At the DFT-r2SCAN level, the (100) surface of orthorhombic NiSiSe (#29) (8.5 Å thick film) shows a mean distance to the closest neighbouring atom of 2.248 Å, a film thickness measured between the outermost atomic centers of 7.129 Å and a shortest interatomic distance of 2.138 Å.
According to DFT-r2SCAN, the (100) surface of tetragonal HfNi$_{2}$Ge$_{2}$ (#139) (7.6 Å thick film) has a mean distance to the closest neighbouring atom of 2.397 Å, a film thickness measured between the outermost atomic centers of 6.388 Å and a shortest interatomic distance of 2.267 Å.
According to DFT-PBEsol, the (10$\bar{1}$0) surface of rhombohedral NiPtFe$_{2}$ (#166) (4.5 Å thick film) has a mean distance to the closest neighbouring atom of 2.414 Å, a film thickness measured between the outermost atomic centers of 4.351 Å and a shortest interatomic distance of 2.355 Å.
At the DFT-r2SCAN level, the (100) surface of tetragonal Zn$_{2}$RuY (#139) (8.0 Å thick film) shows a mean distance to the closest neighbouring atom of 2.666 Å, a film thickness measured between the outermost atomic centers of 6.856 Å and a shortest interatomic distance of 2.544 Å.
According to DFT-PBEsol, a (110) film of PdNi4 (about 9 Å thick ({100} on the underlying cubic axes), with Fe for the outermost Pd) has a mean distance to the closest neighbouring atom of 2.397 Å, a thickness d from the bottommost to the topmost atom of 7.253 Å and a distance from a substituted site to the nearest host atom in the film of 2.483 Å.
According to DFT-PBEsol, the (101) surface of tetragonal Cs$_{2}$SeF$_{4}$Cl$_{2}$ (#87) (5.8 Å thick film) has a mean distance to the closest neighbouring atom of 2.265 Å, a film thickness measured between the outermost atomic centers of 2.995 Å and a shortest interatomic distance of 1.916 Å.
According to DFT-r2SCAN, the (11$\bar{2}$0) surface of trigonal InAuAg$_{2}$ (#156) (4.5 Å thick film) has a mean distance to the closest neighbouring atom of 2.761 Å, a film thickness measured between the outermost atomic centers of 3.999 Å and a shortest interatomic distance of 2.725 Å.
At the DFT-PBEsol level, the (0001) surface of hexagonal CoRu$_{3}$ (#194) (4.2 Å thick film) shows a mean distance to the closest neighbouring atom of 2.463 Å, a film thickness measured between the outermost atomic centers of 1.992 Å and a shortest interatomic distance of 2.463 Å.
According to DFT-r2SCAN, the (101) surface of tetragonal Al$_{2}$InTi$_{3}$ (#123) (8.4 Å thick film) has a mean distance to the closest neighbouring atom of 2.728 Å, a film thickness measured between the outermost atomic centers of 7.133 Å and a shortest interatomic distance of 2.640 Å.
At the DFT-r2SCAN level, the (0001) surface of Rh3Pt (P63/mmc) (8.8 Å film) shows a mean distance to the closest neighbouring atom of 2.688 Å, a film thickness measured between the outermost atomic centers of 6.697 Å and a shortest interatomic distance of 2.672 Å.
At the DFT-PBEsol level, the (10$\bar{1}$0) surface of alpha-lithium iodate (14.0 Å thick film) shows a mean distance to the closest neighbouring atom of 1.859 Å, a film thickness measured between the outermost atomic centers of 14.23 Å and a shortest interatomic distance of 1.789 Å.
At the DFT-r2SCAN level, the (100) surface of Ga4NAs2Sb (I-42m) (8.3 Å film) shows a mean distance to the closest neighbouring atom of 2.188 Å.